Simulation summary

Calculations on adsorbed CF₃ on bare Rh(111) (intact molecule, surface coverage 1.01 nm^-2) with vdW-DF2 yield a d_min(C_ads-Rh_surf) of 2.07 Å.